Calculated properties

## tavorite lithium iron hydroxyphosphate
r²SCAN+U results
rms displacement at 298 K (Li, a): 0.111 Å
rms displacement at 298 K (Li, b): 0.104 Å
rms displacement at 298 K (Li, c): 0.147 Å
rms displacement at 298 K (Fe, a): 0.070 Å
rms displacement at 298 K (Fe, b): 0.067 Å
rms displacement at 298 K (Fe, c): 0.069 Å

## SrMgV(PO4)2 (P-1)
r²SCAN+U results
rms displacement at 298 K (V, a): 0.070 Å
rms displacement at 298 K (V, b): 0.082 Å
rms displacement at 298 K (V, c): 0.074 Å
rms displacement at 298 K (P, a): 0.065 Å
rms displacement at 298 K (P, b): 0.077 Å
rms displacement at 298 K (P, c): 0.074 Å

## calcium gallium iridium oxide CaGaIrO6 (P-31c)
r²SCAN results
rms displacement at 298 K (Ca, c): 0.080 Å
rms displacement at 298 K (Ca, perpendicular to c): 0.096 Å
rms displacement at 298 K (Ga, c): 0.110 Å
rms displacement at 298 K (Ga, perpendicular to c): 0.076 Å
rms displacement at 298 K (Ir, c): 0.082 Å
rms displacement at 298 K (Ir, perpendicular to c): 0.066 Å

## Rb5CuO2Te (P4/mmm)
r²SCAN+rVV10 results
rms displacement at 298 K (Te, c): 0.152 Å
rms displacement at 298 K (Te, perpendicular to c): 0.145 Å

## La3BO3N2 (Pnma)
r²SCAN results
rms displacement at 298 K (La, a): 0.071 Å
rms displacement at 298 K (La, b): 0.069 Å
rms displacement at 298 K (La, c): 0.070 Å
rms displacement at 298 K (B, a): 0.072 Å
rms displacement at 298 K (B, b): 0.071 Å
rms displacement at 298 K (B, c): 0.071 Å

## wurtz-stannite Ag2MnSnS4
r²SCAN results
rms displacement at 298 K (Sn, a): 0.113 Å
rms displacement at 298 K (Sn, b): 0.118 Å
rms displacement at 298 K (Sn, c): 0.115 Å
rms displacement at 298 K (S, a): 0.136 Å
rms displacement at 298 K (S, b): 0.129 Å
rms displacement at 298 K (S, c): 0.129 Å

## lead sulphide (P6_3mc)
r²SCAN+rVV10 results
rms displacement at 298 K (Pb, c): 0.124 Å
rms displacement at 298 K (Pb, perpendicular to c): 0.128 Å
rms displacement at 298 K (S, c): 0.133 Å
rms displacement at 298 K (S, perpendicular to c): 0.123 Å

## NaBaP3O6N3H3 (C2/m)
r²SCAN results
rms displacement at 298 K (N, a): 0.110 Å
rms displacement at 298 K (N, b): 0.105 Å
rms displacement at 298 K (N, c): 0.098 Å
rms displacement at 298 K (H, a): 0.195 Å
rms displacement at 298 K (H, b): 0.181 Å
rms displacement at 298 K (H, c): 0.169 Å

## Hf4CN3 (R-3m)
r²SCAN results
rms displacement at 298 K (Hf, c): 0.051 Å
rms displacement at 298 K (Hf, perpendicular to c): 0.052 Å
rms displacement at 298 K (C, c): 0.058 Å
rms displacement at 298 K (C, perpendicular to c): 0.056 Å
rms displacement at 298 K (N, c): 0.060 Å
rms displacement at 298 K (N, perpendicular to c): 0.062 Å

## lithium lead oxide Li6Pb2O7 (P-1)
r²SCAN results
rms displacement at 298 K (O, a): 0.111 Å
rms displacement at 298 K (O, b): 0.103 Å
rms displacement at 298 K (O, c): 0.114 Å

## barium calcium ruthenium oxide Ba3CaRu2O9 (P-3m1)
r²SCAN results
rms displacement at 298 K (O, c): 0.090 Å
rms displacement at 298 K (O, perpendicular to c): 0.089 Å

## Li2UBr6 (C2/m)
r²SCAN+U results
rms displacement at 298 K (Li, a): 0.243 Å
rms displacement at 298 K (Li, b): 0.232 Å
rms displacement at 298 K (Li, c): 0.194 Å
rms displacement at 298 K (U, a): 0.158 Å
rms displacement at 298 K (U, b): 0.127 Å
rms displacement at 298 K (U, c): 0.118 Å

## BiGa2Al(BO3)4 (C2)
r²SCAN results
rms displacement at 298 K (Al, a): 0.062 Å
rms displacement at 298 K (Al, b): 0.060 Å
rms displacement at 298 K (Al, c): 0.064 Å
rms displacement at 298 K (B, a): 0.068 Å
rms displacement at 298 K (B, b): 0.062 Å
rms displacement at 298 K (B, c): 0.064 Å

## Rb3AsSe4 (Pnma)
r²SCAN+rVV10 results
rms displacement at 298 K (Se, a): 0.160 Å
rms displacement at 298 K (Se, b): 0.158 Å
rms displacement at 298 K (Se, c): 0.156 Å

## calcium bismuth hydride Ca2BiH (P4/nmm)
r²SCAN results
rms displacement at 298 K (Ca, c): 0.104 Å
rms displacement at 298 K (Ca, perpendicular to c): 0.108 Å
rms displacement at 298 K (Bi, c): 0.091 Å
rms displacement at 298 K (Bi, perpendicular to c): 0.098 Å
rms displacement at 298 K (H, c): 0.147 Å
rms displacement at 298 K (H, perpendicular to c): 0.169 Å

## CdC2O4 (P21/c)
r²SCAN results
rms displacement at 298 K (Cd, a): 0.116 Å
rms displacement at 298 K (Cd, b): 0.111 Å
rms displacement at 298 K (Cd, c): 0.114 Å
rms displacement at 298 K (C, a): 0.094 Å
rms displacement at 298 K (C, b): 0.101 Å
rms displacement at 298 K (C, c): 0.102 Å

## thallium cadmium iodide Tl4CdI6 (P4/mnc)
r²SCAN+rVV10 results
rms displacement at 298 K (Tl, c): 0.209 Å
rms displacement at 298 K (Tl, perpendicular to c): 0.185 Å
rms displacement at 298 K (Cd, c): 0.132 Å
rms displacement at 298 K (Cd, perpendicular to c): 0.186 Å
rms displacement at 298 K (I, c): 0.144 Å
rms displacement at 298 K (I, perpendicular to c): 0.148 Å

## Ba2HfO2S2 (I4/mmm)
r²SCAN results
rms displacement at 298 K (Ba, c): 0.100 Å
rms displacement at 298 K (Ba, perpendicular to c): 0.080 Å
rms displacement at 298 K (Hf, c): 0.071 Å
rms displacement at 298 K (Hf, perpendicular to c): 0.076 Å
rms displacement at 298 K (O, c): 0.098 Å
rms displacement at 298 K (O, perpendicular to c): 0.088 Å

## gallium chromium tin oxide GaCrSnO6 (P4_2nm)
r²SCAN+U results
rms displacement at 298 K (O, c): 0.065 Å
rms displacement at 298 K (O, perpendicular to c): 0.075 Å

## In2SiSeS2 (P-1)
r²SCAN+rVV10 results
rms displacement at 298 K (In, a): 0.238 Å
rms displacement at 298 K (In, b): 0.227 Å
rms displacement at 298 K (In, c): 0.274 Å
rms displacement at 298 K (Si, a): 0.147 Å
rms displacement at 298 K (Si, b): 0.132 Å
rms displacement at 298 K (Si, c): 0.127 Å

## Sr3SbBO3 (P6_3/mmc)
r²SCAN results
rms displacement at 298 K (O, c): 0.113 Å
rms displacement at 298 K (O, perpendicular to c): 0.084 Å

## barium yttrium silver selenide Ba2YAg5Se6 (C2/m)
r²SCAN+rVV10 results
rms displacement at 298 K (Y, a): 0.099 Å
rms displacement at 298 K (Y, b): 0.095 Å
rms displacement at 298 K (Y, c): 0.103 Å
rms displacement at 298 K (Se, a): 0.108 Å
rms displacement at 298 K (Se, b): 0.109 Å
rms displacement at 298 K (Se, c): 0.109 Å

## SrMo2O5(SeO3)2 (P-1)
r²SCAN+rVV10 results
rms displacement at 298 K (Sr, a): 0.120 Å
rms displacement at 298 K (Sr, b): 0.082 Å
rms displacement at 298 K (Sr, c): 0.088 Å
rms displacement at 298 K (Mo, a): 0.088 Å
rms displacement at 298 K (Mo, b): 0.072 Å
rms displacement at 298 K (Mo, c): 0.087 Å

## CoGa2O4 (Imma)
r²SCAN+U results
rms displacement at 298 K (Co, a): 0.066 Å
rms displacement at 298 K (Co, b): 0.064 Å
rms displacement at 298 K (Co, c): 0.064 Å
rms displacement at 298 K (Ga, a): 0.064 Å
rms displacement at 298 K (Ga, b): 0.059 Å
rms displacement at 298 K (Ga, c): 0.059 Å